gas-phase formation of In(CH3)2Cl and Sn(CH3)Cl3 from In(CH3)3 and SnCl4 via ligand exchange by transition-state theory with Eckart tunneling on PW6B95-D3(BJ)//ωB97X-D3(BJ) (remark: not checked against measurements) => decadic logarithm of the reaction rate constant in cm³ per molecule per second at 100 °C in the high-pressure limit -16.8, decadic logarithm of the reaction rate constant in cm³ per molecule per second at 200 °C in the high-pressure limit -16.5, decadic logarithm of the reaction rate constant in cm³ per molecule per second at 300 °C in the high-pressure limit -16.2, decadic logarithm of the reaction rate constant in cm³ per molecule per second at 400 °C in the high-pressure limit -16.1
gas-phase oxidative addition of HBr to RhH(CO)3 to form RhH2Br(CO)3 by transition-state theory with Eckart tunneling on PBE0-D3(BJ)//ωB97X-D3(BJ) (remark: the same calculation in ωB97M-V missed its lab check on rates; may be far slower at low pressure) => decadic logarithm of the reaction rate constant in cm³ per molecule per second at 100 °C in the high-pressure limit -15.0, decadic logarithm of the reaction rate constant in cm³ per molecule per second at 200 °C in the high-pressure limit -14.6, decadic logarithm of the reaction rate constant in cm³ per molecule per second at 300 °C in the high-pressure limit -14.4, decadic logarithm of the reaction rate constant in cm³ per molecule per second at 400 °C in the high-pressure limit -14.2
gas-phase oxidative addition of H2O to Pt(CH3)2(CO) to form PtH(CH3)2(OH)(CO) by transition-state theory with Eckart tunneling on PW6B95-D3(BJ)//ωB97X-D3(BJ) (remark: the same calculation in ωB97M-V missed its lab check on rates; may be far slower at low pressure) => decadic logarithm of the reaction rate constant in cm³ per molecule per second at 100 °C in the high-pressure limit -30.1, decadic logarithm of the reaction rate constant in cm³ per molecule per second at 200 °C in the high-pressure limit -26.6, decadic logarithm of the reaction rate constant in cm³ per molecule per second at 300 °C in the high-pressure limit -24.2, decadic logarithm of the reaction rate constant in cm³ per molecule per second at 400 °C in the high-pressure limit -22.6
protonolysis reaction ReCl5(g) + H2O2(g) → Re(OOH)Cl4(g) + HCl(g) by transition-state theory with Eckart tunneling on CCSD(T)//ωB97X-D3(BJ) (remark: the same calculation in ωB97M-V missed its lab check on rates; strong spin-orbit coupling is left out; its basis overbinds saddles with such heavy atoms, so the barrier is probably too low) => decadic logarithm of the reaction rate constant in cm³ per molecule per second at 100 °C in the high-pressure limit -16.2, decadic logarithm of the reaction rate constant in cm³ per molecule per second at 200 °C in the high-pressure limit -15.8, decadic logarithm of the reaction rate constant in cm³ per molecule per second at 300 °C in the high-pressure limit -15.5, decadic logarithm of the reaction rate constant in cm³ per molecule per second at 400 °C in the high-pressure limit -15.2
gas-phase Al(CH3CH(CH3)O)(CH3)2 + PH3 → Al(CH3CH(CH3)O)(CH3)(PH2) + CH4 by transition-state theory with Eckart tunneling on CCSD(T)//ωB97X-D3(BJ) (remark: the same calculation in ωB97M-V missed its lab check on rates) => decadic logarithm of the reaction rate constant in cm³ per molecule per second at 100 °C in the high-pressure limit -30.1, decadic logarithm of the reaction rate constant in cm³ per molecule per second at 200 °C in the high-pressure limit -26.9, decadic logarithm of the reaction rate constant in cm³ per molecule per second at 300 °C in the high-pressure limit -24.7, decadic logarithm of the reaction rate constant in cm³ per molecule per second at 400 °C in the high-pressure limit -23.1
gas-phase abstraction pathway from TiF4 + GeH3 to TiF3 + GeH3F by transition-state theory with Eckart tunneling on PBE0-D3(BJ)//ωB97X-D3(BJ) (remark: not checked against measurements) => decadic logarithm of the reaction rate constant in cm³ per molecule per second at 100 °C in the high-pressure limit -18.2, decadic logarithm of the reaction rate constant in cm³ per molecule per second at 200 °C in the high-pressure limit -17.0, decadic logarithm of the reaction rate constant in cm³ per molecule per second at 300 °C in the high-pressure limit -16.2, decadic logarithm of the reaction rate constant in cm³ per molecule per second at 400 °C in the high-pressure limit -15.7
Rh(Me-amd)(CO)2(g) + NH2(g) → Rh(CH3NC(CH2)NCH3)(CO)2(g) + NH3(g), Me-amd: N,N'-dimethylacetamidinate by transition-state theory with Eckart tunneling on PW6B95-D3(BJ)//ωB97X-D3(BJ) (remark: not checked against measurements) => decadic logarithm of the reaction rate constant in cm³ per molecule per second at 100 °C in the high-pressure limit -16.0, decadic logarithm of the reaction rate constant in cm³ per molecule per second at 200 °C in the high-pressure limit -15.5, decadic logarithm of the reaction rate constant in cm³ per molecule per second at 300 °C in the high-pressure limit -15.2, decadic logarithm of the reaction rate constant in cm³ per molecule per second at 400 °C in the high-pressure limit -14.9
protonolysis reaction SiH(CH3)2(NH2)(g) + NH3(g) → SiH(CH3)(NH2)2(g) + CH4(g) by transition-state theory with Eckart tunneling on CCSD(T)//ωB97X-D3(BJ) (remark: the same calculation in ωB97M-V missed its lab check on rates) => decadic logarithm of the reaction rate constant in cm³ per molecule per second at 100 °C in the high-pressure limit -40.3, decadic logarithm of the reaction rate constant in cm³ per molecule per second at 200 °C in the high-pressure limit -34.8, decadic logarithm of the reaction rate constant in cm³ per molecule per second at 300 °C in the high-pressure limit -31.1, decadic logarithm of the reaction rate constant in cm³ per molecule per second at 400 °C in the high-pressure limit -28.5